Simulation summary

Within r2SCAN, MoSi2 (Pnma) is found to have a density of states within about 0.4 eV of the Fermi level of 0.098 states/eV per atom.
Co_Fe (site 1 of 2) in dhcp iron(I) hydride (P63/mmc, hexagonal) (Co doping level: 25%) was studied in r2SCAN, where its density of states within about 0.4 eV of the Fermi level equals 0.387 states/eV per atom, its spin polarisation near the Fermi level equals -55.05 %, its net spin moment of the cell equals 8.913 μB and its largest spin moment on one atom equals 2.641 μB.
Within HISS, Va_Ta[0] (9-fold site) in ditantalum silicide (Pnma, orthorhombic) (simulation box of 24 atoms) is found to have a density of states within about 0.4 eV of the Fermi level of 0.283 states/eV per atom.
Within mBEEF, Ta_V[0] (site 1 of 2) in TiTaV2O6 (R3, rhombohedral) (simulation box of 40 atoms) (remark: doubtful) is found to have a density of states within about 0.4 eV of the Fermi level of 0.273 states/eV per atom, a spin polarisation near the Fermi level of -49.75 %, a net spin moment of the cell of 14 μB and a largest spin moment on one atom of 2.400 μB.
A neutral Al vacancy (site 3 of 3) in TiRh4Al5 (P4/mmm) (40-atom cell) was studied in r2SCAN+SOC, where its density of states within about 0.4 eV of the Fermi level equals 0.368 states/eV per atom.
Within HSE06, Sr2Ni4Mg3Zn3 (Cmmm, orthorhombic) is found to have a density of states within about 0.4 eV of the Fermi level of 0.400 states/eV per atom, a shear modulus (Hill average) of 30.84 GPa, a Young's modulus (Hill average) of 79.30 GPa, a highest zone-centre vibration of the computed cell of 350.1 cm⁻¹, a Poisson's ratio (Hill average) of 0.285 and a longitudinal speed of sound in a polycrystal of 4.506 km/s.
Hf2Ga2Al (P4/mbm) was studied in r2SCAN, where its density of states within about 0.4 eV of the Fermi level equals 0.413 states/eV per atom.
Br_S (site 7 of 7) in Mo3VS7Te (Pm, monoclinic) (substituted fraction x = 1/14) was studied in optB88-vdW, where its density of states within about 0.4 eV of the Fermi level equals 0.251 states/eV per atom.
Ti_As[0] (9-fold site) in Zr3Ti4As4 (Immm, orthorhombic) (simulation box of 33 atoms) was studied in r2SCAN+D3(BJ), where its density of states within about 0.4 eV of the Fermi level equals 0.659 states/eV per atom.
Within r2SCAN+SOC, V5Ga3 (Fmmm) is found to have a density of states within about 0.4 eV of the Fermi level of 0.609 states/eV per atom.
Within BEEF-vdW, Zr_W (site 1 of 2) in TaW2MoP4 (P3m1, trigonal) (substituted fraction x = 1/8) is found to have a density of states within about 0.4 eV of the Fermi level of 0.399 states/eV per atom.
Within N12, Ge_Si in La2RhSi3 (P6/mmm, hexagonal) (substituted fraction x = 1/12) is found to have a density of states within about 0.4 eV of the Fermi level of 0.454 states/eV per atom.
Within optB88-vdW, CaAl4 (Fmmm) is found to have a density of states within about 0.4 eV of the Fermi level of 0.354 states/eV per atom.
A neutral Rh-on-Zn antisite in Ca2Rh3Zn (R-3m) (24-atom cell) was studied in BEEF-vdW, where its density of states within about 0.4 eV of the Fermi level equals 0.761 states/eV per atom.
Within r2SCAN, Va_Pd[0] (next to 4 Nb and 8 Pd) in NbPd6Zn (P4/mmm, tetragonal) (simulation box of 32 atoms) is found to have a density of states within about 0.4 eV of the Fermi level of 0.435 states/eV per atom.
Within r2SCAN, Pb_Sn (site 1 of 2) in Mg2Sn5 (P4/mbm, tetragonal) (Pb doping level: 5%) (remark: doubtful) is found to have a density of states within about 0.4 eV of the Fermi level of 0.443 states/eV per atom.